Simulation summary

| Crystal | Space group | System | Theory | Remark | ΔE<sub>f</sub> [eV] |
|---|---|---|---|---|---|
| orthorhombic GeSi<sub>6</sub>Sn | Pmm2, #25 | neutral tin vacancy (V<sub>Sn</sub>), 32-atom supercell, elemental reference states | LAK | doubtful: it includes the strain energy of another functional's geometry | 2.53 |